Calculated properties

1. Al5Co2 (space group P6_3/mmc, hexagonal), point defect Pb_Co (12-fold site), on 1 of 8 sublattice sites: OFR2 DOS within ~0.4 eV of EF 0.382 states/eV per atom
2. Ge5Ni2Pt3Ti5 (space group C2, monoclinic): HISS computed width of the largest electronic gap close to EF 1.033 eV, computed energy of the lowest unoccupied state relative to the highest occupied state 1.033 eV
3. Sr2InNbO6 (space group P21/c), Ge substituting for Nb, 1 in 4: r2SCAN+D3(BJ)-ATM (remark: doubtful: it includes the strain energy of another functional's geometry) substitutional energy 6.56 eV
4. Br2Cl2Cs2Pt (space group Pmm2, orthorhombic), point defect Pt_Br (q = 0), supercell size: 28 atoms: r2SCAN meta-GGA (remark: doubtful) computed width of the largest electronic gap close to EF 0.866 eV